DFT results

[DFT (r2SCAN)] Hg2Zn2S3Se (R3m): lowest optical phonon at the zone centre (negative if imaginary) = 19.24 cm⁻¹, mean lattice thermal conductivity at 300 K = 1.037 W/(m K), lattice thermal conductivity across the c axis at 300 K = 1.352 W/(m K), mean lattice thermal conductivity at 300 K with a single isotope of each element = 1.055 W/(m K)
[AM05] CaLaPdZn2 (Imm2) (remark: doubtful: it includes the strain energy of another functional's geometry): formation energy = -0.4 eV/atom
[WC] InGaAlBSb4 (Pm) (remark: doubtful: it includes the strain energy of another functional's geometry): energy of mixing from InGaAl2Sb4 and InGaB2Sb4 in the Amm2 structure = 35.28 meV/atom
[DFT (PBEsol)] tetragonal SrSnO3 (I4/mcm): static dielectric constant = 20; vs measured: SrSnO3 (perovskite, Pnma): static permittivity 18 (ceramic, 293 K, at 1 MHz)
[DFT (PBEsol)] Ag4SnSb (P4/mmm), +1.5% biaxial strain in the (110) plane, other dimensions held: density of states within about 0.2 eV of the Fermi level = 0.334 states/eV per atom, energy relative to the unstrained cell = 5.518 meV/atom, mean in-plane stress, positive in tension = 2.914 GPa
[hybrid DFT (HSE06)] MgTiRuIr (F-43m), +2% biaxial strain in the (111) plane: volume = 15 Å³/atom
[PET-OMAD-S (machine-learned potential)] Ti2TaMo3 (Cmmm), +2% uniaxial strain along [100], other dimensions held: lowest optical phonon at the zone centre (negative if imaginary) = 114.4 cm⁻¹
[r2SCAN+D3(BJ)] Sn2TiTe6 (P-3m1) (remark: without LO-TO splitting): highest zone-center phonon frequency = 233 cm-1
[hybrid DFT (HSE06)] Sc3Ru2Pt (P4/mmm): formation energy = -1.0 eV/atom
[PET-OMat-S+D3(BJ) (machine-learned potential)] CdI3 (C2) (remark: doubtful: it relaxed to a cell whose proportions differ from the given one's by over 8%): formation energy = -0.7 eV/atom
[DFT (LDA)] LaScGa2 (Fm-3m): formation energy = -0.6 eV/atom
[DFT (r2SCAN)] In3P2Sb (I-4m2): lowest optical phonon at the zone centre (negative if imaginary) = 46.18 cm⁻¹, mean lattice thermal conductivity at 300 K = 15.71 W/(m K), lattice thermal conductivity across the c axis at 300 K = 17.95 W/(m K), mean lattice thermal conductivity at 300 K with a single isotope of each element = 15.80 W/(m K)
[DFT (r2SCAN)] Li2Mg (Cmcm): density of states within about 0.2 eV of the Fermi level = 0.453 states/eV per atom
[r2SCAN+SOC] HfZrV10 (C2/m): formation energy = 0.1 eV/atom
[DFT (r2SCAN)] YAgS2 (C2): mean distance from the Y site to its 6 nearest neighbours = 2.749 Å
[PET-OMat-S (machine-learned potential)] rutile SnO2 (P42/mnm), +3.6% biaxial strain in the (110) plane: energy relative to the unstrained cell = 42.03 meV/atom, mean in-plane stress, positive in tension = 13.68 GPa
[DFT (PBEsol)] FeRh2In (P4/mmm), at 3 GPa: net magnetic moment = 1.1 μB/atom
[hybrid DFT (HSE06)] NbMo2Si6 (C222), -1% biaxial strain in the (001) plane: density of states within about 0.2 eV of the Fermi level = 0.223 states/eV per atom, energy relative to the unstrained cell = 4.190 meV/atom, mean in-plane stress, positive in tension = -4.964 GPa
[hybrid DFT (HSE06)] Ba4SbCl5 (Immm): theoretical band gap = 1.9 eV
[WC] NiPtF6 (R-3), +1.5% biaxial strain in the (10-10) plane: theoretical band gap = 1.0 eV
[Stillinger-Weber (force field)] Cd3ZnSTe3 (R3m): volume = 30 Å³/atom
[WC] KAg2PTe4 (I-42m): formation energy = -0.1 eV/atom
[DFT (r2SCAN)] Ge5C3 (I-42m): density = 5.808 g/cm³, mean distance to the nearest neighbour = 2.056 Å, lattice constant a = 4.867 Å, lattice constant c = 9.639 Å, mean distance from the Ge site to its first shell of neighbours = 2.108 Å
[hybrid DFT (HSE06)] Be2Mg2STe3 (P-4m2): theoretical smallest direct gap = 2.694 eV
[DFT (PBEsol)] Mo3AsP2 (P-6m2): bulk modulus = 225 GPa
[DFT (PBEsol)] TiZrSb (I4mm): elastic Debye temperature = 360.6 K
[hybrid DFT (HSE06)] SnGe4 (R3m), at 3 GPa: theoretical band gap = 0.0 eV
[optB88-vdW] Co2GaGe (Fm-3m) (remark: without LO-TO splitting): highest zone-center phonon frequency = 202 cm-1
[hybrid DFT (HSE06)] Zn2SnSeS3 (Cm): formation energy = -0.7 eV/atom
[vdW-DF-C09] SrTa2Pt2 (I4/mmm): theoretical band gap = 0.0 eV
[HSE12+SOC] ZrRuRh2B (P4/mmm): theoretical band gap = 0.0 eV
[DFT (PBEsol)] InGa2AlSb4 (P3m1) (remark: without LO-TO splitting): highest zone-center phonon frequency = 309 cm-1